Computed values

According to r²SCAN, ordered YSc<sub>0.5</sub>Ga<sub>0.5</sub>N<sub>2</sub> (Pmm2, #25) has a hole effective mass (harmonic mean over directions) of 0.377 mₑ.
At the MVS level, C<sub>10</sub>H<sub>24</sub>Cu<sub>2</sub>N<sub>4</sub>O<sub>8</sub> (P-1, #2) (8 GPa) (remark: not the ground state; doubtful: the gap is so narrow that the bands may be inverted) shows a hole effective mass (harmonic mean over directions) of 2.426 mₑ.
At the r²SCAN+D3(BJ) level, As2 C2 F12 N2 Te4 (P2<sub>1</sub>/c, #14) (1 GPa) (remark: doubtful) shows a hole effective mass (harmonic mean over directions) of 3.312 mₑ.
At the PBEsol level, InAlB2P4 (I-42m) shows a hole effective mass (harmonic mean over directions) of 0.271 mₑ, a G<sub>VRH</sub> of 65.52 GPa, an aggregate Young's modulus Y (VRH) of 163.5 GPa, an elastic constant C<sub>11</sub> of 154.8 GPa and an elastic constant C<sub>12</sub> of 80.16 GPa.
According to rev-vdW-DF2, ordered In<sub>0.25</sub>Ga<sub>0.75</sub>Se (R3m, #160) has a hole effective mass (harmonic mean over directions) of 0.121 mₑ.
At the r²SCAN level, Cd1 Cu2 S3 Se1 Sn1 (P1, #1) (remark: doubtful: the gap is so narrow that the bands may be inverted) shows a hole effective mass (harmonic mean over directions) of 0.425 mₑ.
According to r²SCAN+D3(BJ), C15H10O2 (P-1) (at 1.5 GPa) has a hole effective mass (harmonic mean over directions) of 1.731 mₑ.
According to LDA, C<sub>4</sub>H<sub>12</sub>I<sub>2</sub>CuN<sub>20</sub> (P4nc, #104) (remark: doubtful: the gap is so narrow that the bands may be inverted) has a hole effective mass (harmonic mean over directions) of 1.055 mₑ.
At the rev-vdW-DF2 level, Cl1 O1 Yb1 (R-3m, #166) (-3% uniaxial deformation along [11-20], cell otherwise fixed) (remark: 4f levels left out) shows a hole effective mass (harmonic mean over directions) of 1.653 mₑ, an E(ε) − E(0) of 8.122 meV/atom and a uniaxial stress (tension positive) of -4.682 GPa.
According to revTPSS, Ba2AgSbO6 (I4/m) (+2.4% uniaxial strain along [001]) (remark: doubtful) has a hole effective mass (harmonic mean over directions) of 2.116 mₑ.
According to WC, VPO5 (P42/mbc) (+1% uniaxial strain along [001]) (remark: doubtful) has a hole effective mass (harmonic mean over directions) of 6.438 mₑ.
According to rev-vdW-DF2, Br2 I2 Se1 W1 (P1, #1) (remark: doubtful) has a hole effective mass (harmonic mean over directions) of 1.539 mₑ.
At the vdW-DF2 level, Cl2 F3 Ge1 I1 (Cmce, #64) (0.5 GPa) shows a hole effective mass (harmonic mean over directions) of 1.282 mₑ.
At the TASK level, CaAgTeF (P4/nmm) (remark: doubtful) shows a hole effective mass (harmonic mean over directions) of 0.602 mₑ.
According to PBEsol+D3(BJ), Br1 In1 Se1 (P2<sub>1</sub>/m, #11) has a hole effective mass (harmonic mean over directions) of 1.070 mₑ.
At the r²SCAN level, MgZnSeTe (Cc) shows a hole effective mass (harmonic mean over directions) of 0.435 mₑ.